formula, symmetry, system, measured, theory, remark, result
tetragonal Ge2Rh2Sm, "I4/mmm, no. 139", -, -, r²SCAN, 4f moments left out, net magnetic moment 0.00 μB per atom
rhombohedral Po3Sb2, "R-3m, no. 166", -, -, r2SCAN+D4, -, volume 34.9 Å³ per atom
orthorhombic Bi2MgO6, "Pbcn, no. 60", -, -, r²SCAN, -, shear modulus 57 GPa; Young's modulus 146 GPa
BSF, P3c1, (01-11) surface, -, r2SCAN+rVV10, may be polar, surface energy 0.85 J/m²
hexagonal AlB4Mg, "P6/mmm, no. 191", -, -, r2SCAN+rVV10, -, bulk modulus 180 GPa
orthorhombic Cs4Se3Zn, "Pnma, no. 62", -, -, r2SCAN+rVV10, -, bulk modulus 16 GPa
NaAlSi2N4, Pc, -, -, r²SCAN, -, formation energy -1.22 eV per atom
trigonal AlCaNaO6Te, "P312, no. 149", -, -, r2SCAN+rVV10, -, density 4.51 g/cm³; energy above competing phases 66 meV/atom; cohesive energy 5.00 eV/atom
(NH4)3CuAl4(NH3)F16, P1, -, -, r2SCAN+rVV10, -, hole self-trapping energy 1.75 eV; depth of the self-trapped hole's level 3.77 eV
monoclinic AlClTe3Ti, "P2/m, no. 10", -, -, r2SCAN+D4, -, formation energy -0.95 eV per atom
La4Ni13Br, R-3m, -, -, r²SCAN, the magnetic order is undecided, net magnetic moment 0.14 μB per atom
monoclinic PW2, "P2_1/m, no. 11", -, -, r²SCAN, -, calculated band gap 0.00 eV
rhombohedral AgBiS2, "R-3m, no. 166", "face: (0 0 1), rich: S", -, r2SCAN+rVV10, -, surface energy of the lowest termination of (001) where S is richest 0.46 J/m²; work function of the lowest termination of (001) where S is richest 6.28 eV
Ho5Pt4, Pnma, (101) surface, -, r²SCAN, -, surface energy 1.20 J/m²
orthorhombic Li2Mg2S4SiTe, "Imm2, no. 44", -, -, HSE06, -, calculated least direct gap 2.95 eV; calculated band gap with spin-orbit coupling 2.72 eV
rhombohedral Mn4Ni4O24TaTi7, "R3, no. 146", -, -, r²SCAN, -, calculated band gap 0.00 eV
orthorhombic LiSi7SnY7, "Pmmn, no. 59", -, -, r²SCAN, -, net magnetic moment 0.00 μB per atom
ReAlGe, I4mm, -, -, r²SCAN, -, density 11.13 g/cm³; cohesive energy 5.27 eV/atom
orthorhombic CuRaRh, "Imma, no. 74", -, -, GGA-PBEsol, -, formation energy 0.07 eV per atom
Fe2O3, C2/c, -, "Fe2O3 (hematite, R-3c): bulk modulus = 207 GPa (298 K, adiabatic, polycrystalline average)", r2SCAN+U, -, bulk modulus 173 GPa
orthorhombic CLu2MgSi, "Cmcm, no. 63", -, -, r²SCAN, -, net magnetic moment 0.00 μB per atom
Li2Sr3Al2ON4, P21/c, site: Sr1, -, "r2SCAN+U ΔSCF, scaled to measurement", -, energy of Ce³⁺'s lowest 4f-5d absorption 2.07 eV; energy of Ce³⁺'s 5d-4f emission 1.77 eV
orthorhombic BaLaO8Y4, "Pmn2_1, no. 31", -, -, r²SCAN, -, density 5.97 g/cm³; energy above competing phases 59 meV/atom; cohesive energy 6.80 eV/atom; states at Fermi level 0.10 per eV per atom
tetragonal CuPt4, "I4/m, no. 87", -, -, r²SCAN, -, bulk modulus 250 GPa
orthorhombic Cu3Ga2Ni6Si, "Immm, no. 71", -, -, r²SCAN, -, formation energy -0.30 eV per atom
monoclinic Ir2O7Sr3, "P2/c, no. 13", -, -, r²SCAN, -, density 7.94 g/cm³; energy above competing phases 31 meV/atom; cohesive energy 5.32 eV/atom
hexagonal HfSb6Tm2, "P-62m, no. 189", -, -, GGA-PBEsol, -, volume 25.2 Å³ per atom
monoclinic ordered CaMg0.5Cd0.5S2, "P2/m, no. 10", -, -, r2SCAN+rVV10, -, energy above competing phases 41 meV/atom
trigonal CI2Y2, "P-3c1, no. 165", -, -, rev-vdW-DF2, -, density 5.38 g/cm³; energy above competing phases 7 meV/atom
cubic Mg4Ru12W13, "I-43m, no. 217", (110) facet, -, r²SCAN, -, work function 4.44 eV
orthorhombic AlCaCrO4, "Pnma, no. 62", (100) facet, -, r²SCAN, -, surface energy 1.68 J/m²
orthorhombic CoPd2, "Immm, no. 71", -, -, r²SCAN, -, formation energy 0.01 eV per atom